First-principles data

Li18Cd11Sn9SbHS39 [P1, triclinic], neutral v(Cd) defect, Cd-rich; DFT-r2SCAN; ΔE_f: 0.35 eV
CsCdAl2As3 [Ama2, orthorhombic], neutral v(Cd) defect, Cd-rich; r2SCAN+rVV10; ΔE_f: 1.42 eV
BaHfN2 [Pna21, orthorhombic], neutral v(N) defect, N-rich; DFT-r2SCAN; ΔE_f: 4.28 eV
Al2Te2O9 [R-3c, rhombohedral], neutral v(O) defect, O-rich; DFT-r2SCAN; ΔE_f: 2.45 eV